Simulation summary

CsYIn$_{2}$I$_{4}$Br$_{2}$ (#1), -1% uniaxial strain along [001]
functional: DFT-LDA
calculated direct gap E$_{g}$,dir: 2.308 eV